MACE-MPA-0 (machine-learned potential) run on trigonal lithium aluminum gallium oxide Li₃AlGa₂O₆ [P3̄1m] finished: shear modulus (VRH average) = 55.93 GPa, VRH Young's modulus = 146.0 GPa, isotropic Poisson ratio (VRH) = 0.305
r2SCAN run on MgZn5S2Se4 [Cm], -1% uniaxial strain along [001] finished: a = 20.66 angstrom, length of lattice vector b = 3.982 angstrom, cell parameter along the c axis = 6.450 angstrom, mass density = 4.577 g/cm^3, average nearest-neighbor distance ⟨d_NN⟩ = 2.397 angstrom, shortest Se–X distance (X in the first shell) = 2.436 angstrom
MACE-MPA-0 (machine-learned potential) run on hexagonal calcium palladium copper phosphide Ca₂PdCuP₂ [P6̄m2] finished: frequency of the lowest Γ-point optical mode (negative values denote imaginary frequencies) = 76.62 cm-1
SevenNet-l3i5 (machine-learned potential) run on cubic ordered Ba₀.₇₅Sr₀.₂₅O [Pm3̄m] finished: atomic volume = 21.1 A^3/atom
PBEsol run on cubic erbium platinum phosphide ErPtP [F4̄3m] finished: density of states N(E) averaged over approximately E_F ± 0.2 eV = 2.466 states/eV per atom, average v_F = 0.633 10⁵ m/s, near-E_F spin polarization = -91.93 %, largest on-site spin moment = 2.684 Bohr magnetons, elastic modulus C11 = 150.0 GPa, elastic modulus C12 = 94.90 GPa
GFN1-xTB (tight binding) run on In5NP4 [Imm2] finished: bulk modulus B = 66 GPa
r2SCAN-L run on trigonal silver hafnium arsenide Ag₂HfAs₂ [P3̄m1] finished: atomic volume = 20.4 A^3/atom
HSE06 run on tetragonal Ta₂Pb intermetallic [I4/mmm], -3.6% biaxial strain in the (110) plane (remark: without LO-TO splitting) finished: highest Γ-point phonon frequency = 196 cm-1